Calculated properties

hydroxylated monoclinic HfO2(-111), with 2.3 terminal OH and 2.3 bridging OH per nm², reaction W(CO)6 → W(CO)5* + CO (neutral ligand's displacement), 1.31 nm² cell / transition-state theory on r2SCAN+rVV10 (remark: not checked against measurements; a more strongly bound state lies off this path; the barrier may be largely the molecule's release from another site) / log10 of the rate constant of crossing the barrier in s⁻¹ (from the adsorbed state, 100 °C): -5.3 / log10 of the rate constant of crossing the barrier in s⁻¹ (from the adsorbed state, 200 °C): -1.5 / log10 of the rate constant of crossing the barrier in s⁻¹ (from the adsorbed state, 300 °C): 1.0 / log10 of the rate constant of crossing the barrier in s⁻¹ (from the adsorbed state, 400 °C): 2.8
amorphous Ti35Al15N50 with one added Hf atom, largest interstitial voids as initial sites, relaxed, arithmetic mean over sites / r2SCAN meta-GGA (remark: a learned potential made the glass) / Bader charge of Hf (at the easiest hop's saddle): 2.06 e / Bader volume of Hf (at the easiest hop's saddle): 13.0 Å³ / magnetic moment of Hf (at the easiest hop's saddle): 0.1 μB / distance from Hf to its nearest atom (at the easiest hop's saddle): 2.08 Å
the reaction Hf(N(CH3)2)4(NH)* → Hf(N(CH3)2)3(NH)* + N(CH3)2* on Hf/N-terminated HfN(100) / r2SCAN+rVV10//rev-vdW-DF2 (remark: the same calculation in rev-vdW-DF2 missed its lab check) / activation barrier from the adsorbed reactant: 0.69 eV
beta-Si3N4 in P63/m, interstitial O, charge -2 / r2SCAN + T-matrix (remark: not checked against measurements; the defect's scattering is probably a little low; a charged defect's resonance can depend on the cell's size; this method makes the pure crystal's conductivity far too high) / lowest resonant phonon-scattering frequency (sharp or broad, from the scattering phase shifts): 6.5 THz